Within DFT-r2SCAN, a Si-for-B substitution in RaB2PbO6 [R-3] (1 in 8) is found to have a total spin magnetic moment of the cell of 1 Bohr magnetons and a max. atomic spin moment ms of 0.163 Bohr magnetons.

Within DFT-r2SCAN, TiTa2Mo3 [P4/mmm] is found to have an a-axis lattice constant of 3.205 angstrom and a c of 9.586 angstrom.

Within DFT-PBEsol, a Li-for-Mg substitution in AgMgBa [Pnma] (1 in 8) is found to have an energy of substitution of 0.1 eV.

Within MACE-MPA-0 (machine-learned potential), the (110) surface of Li2O [Fm-3m] (14.6 Å film) is found to have a surface formation energy of 0.9 J m⁻².

Within DFT-r2SCAN, N substituting for As (site 1 of 2) in Al8P3As2Sb3 [Cm] (1 in 4) is found to have an energy of substitution of 0.7 eV.

Within DFT-r2SCAN, Ag2BaSiS2Te2(100) [C2] (14.2 Å film) (remark: doubtful: the cells may differ in a second way, such as a distortion that only some of them made, so their differences needn't come from the stated change) is found to have a surface formation energy of 0.2 J m⁻².

A 2D sheet of Sn2HfS6 [P-31m] (2 layers) was studied in rVV10 (remark: doubtful: the cells may differ in a second way, such as a distortion that only some of them made, so their differences needn't come from the stated change), where its VBM depth below vacuum equals 6.8 eV.

BiYBa [I4/mmm] was studied in GAM, where its density of electronic states g(E) within roughly 0.2 eV on either side of the Fermi level equals 1.471 states/eV per atom.

A P-for-O substitution (1-fold site) in Ag3AsO4 [R3c] (1 in 16) was studied in DFT (LDA) (remark: doubtful: it includes the strain energy of another functional's geometry), where its energy of substitution equals 2.1 eV.

Within DFT-r2SCAN, the neutral Cu vacancy (4-fold site) in Cu3AgSr2As4 [P-4m2] (30-atom cell, from the pure elements) is found to have a defect formation enthalpy ΔHf of 0.4 eV.

Within r2SCAN+D3(BJ), a neutral O interstitial in LaZrNO2 [Pnma] (40-atom cell, from the pure elements) is found to have a defect formation enthalpy ΔHf of -1.2 eV.

Within optB88-vdW, a 2D sheet of Mn3VTe8 is found to have a vacuum work function of 4.9 eV.

Ga8Zn4Mn [Immm] was studied in DFT-PBEsol (remark: doubtful: the cell and its end members may not have kept one structure), where its ΔE_mix vs. Im-3 MnGa12 and Im-3 MnZn12 equals 0.763 meV atom⁻¹.

The neutral Y vacancy in Ni4Sc3Y [R-3m] (32-atom cell) was studied in mTASK, where its density of electronic states g(E) within roughly 0.4 eV on either side of the Fermi level equals 0.597 states/eV per atom.

ordered ZnS0.25Se0.75(11-20) [P3m1] (7.9 Å film) was studied in DFT-r2SCAN, where its computed bandgap equals 2.8 eV.

Within DFT-r2SCAN, PdTi(110) [P4/mmm] (9.9 Å film) is found to have a vacuum work function of 4.1 eV.

Within DFT-PBEsol, the neutral Y vacancy in ZrY6O12 [R-3] (38-atom cell) is found to have a density of electronic states g(E) within roughly 0.4 eV on either side of the Fermi level of 0.673 states/eV per atom.

Within DFT-HSE06, a slab model of the (110) surface of InAgAuY (about 10 Å thick, with Cu for the outermost Ag) is found to have a computed bandgap of 0.0 eV.

AgPtO2(001) [P2/m] (8.4 Å film) was studied in r2SCAN+SOC, where its computed bandgap equals 0.0 eV.

A 2D sheet of InSiS3 [P-31m] (2 layers) was studied in r2SCAN+D3(BJ), where its computed minimum direct band gap equals 2.282 eV.

Within HISS, ordered In0.5Ga0.5BAs2(010) [P1] (3.7 Å film) is found to have a VBM depth below vacuum of 5.9 eV.

The neutral As vacancy (site 2 of 2) in ordered La4As2.5P0.5 [I-4] (28-atom cell) was studied in vdW-DF3-opt1, where its density of electronic states g(E) within roughly 0.4 eV on either side of the Fermi level equals 0.915 states/eV per atom.

A 2D sheet of PdSe6I2 [P-1] (1 layer) was studied in r2SCAN+D3(BJ)-ATM, where its mh* (harmonic average over directions) equals 1.044 mₑ.

A Sb-for-Si substitution in ZnCu2SiSe2Te2 [C2] (1 in 4) was studied in DFT-HSE06, where its computed max. energy gap near EF equals 0.452 eV and its computed electronic gap between occupied and empty levels equals 0.000 eV.

Within DFT-HSE06, In2CaTe2S2 [C2] is found to have a calculated density of 4.415 g/cm3, a mean nearest-neighbour (NN) spacing of 2.619 angstrom, an a-axis lattice constant of 10.94 angstrom, a lattice parameter b of 7.481 angstrom, a c of 6.742 angstrom and an angle between the a and c axes of the conventional cell of 126.6 degrees.

Within DFT-r2SCAN, Zn7S5Te2 [Cm] is found to have an a-axis lattice constant of 17.13 angstrom, a lattice parameter b of 3.966 angstrom and a c of 9.700 angstrom.

Within WC, Pd7Sc3(100) [C2/m] (14.1 Å film) is found to have a density of electronic states g(E) within roughly 0.2 eV on either side of the Fermi level of 0.377 states/eV per atom.

Ge2As2Te5 [P-3m1] was studied in DFT-HSE06, where its computed max. energy gap near EF equals 0.493 eV and its computed electronic gap between occupied and empty levels equals 0.493 eV.

Within r2SCAN+SOC, Ga substituting for Zn in HfIr2Zn [Fm-3m] (1 in 8) (remark: doubtful) is found to have an energy of substitution of 0.0 eV.

Within DFT-r2SCAN, a neutral Al-on-Mg antisite in MgAl2Se4 [P-42m] (28-atom cell, from the pure elements) is found to have a defect formation enthalpy ΔHf of 2.7 eV.

A N-for-O substitution (next to 1 Cd, 2 Mg and 1 Sn) in ordered Mg1.5Cd0.5SnO4 [Imm2] (1 in 16) was studied in DFT-r2SCAN, where its computed max. energy gap near EF equals 0.875 eV and its computed electronic gap between occupied and empty levels equals 0.875 eV.

CoZrGe(100) [P4/nmm] (5.7 Å film) was studied in MS0 (remark: doubtful: it includes the strain energy of another functional's geometry), where its surface formation energy equals 2.3 J m⁻².